Calculations on PrNi<sub>2</sub>Si<sub>2</sub> in #139 with r²SCAN yield a formation energy of -0.80 eV/atom.